Calculated properties

We ran LAK on r²SCAN geometries on an O atom (bonded to 2 Ga and 2 Zn; 2.61 Å from the defect) at interstitial H (charge +1; as a hydroxyl; nearest metals Ga at 2.3 Å, In at 2.5 Å, Ga at 2.5 Å, Zn at 2.6 Å and Ga at 2.7 Å) in amorphous InGaZnO4 (cooled at 270 K/ps) (remark: such values missed their lab check; a learned potential made the glass) and found that its ¹⁷O quadrupolar coupling constant C_Q is -2.25 MHz.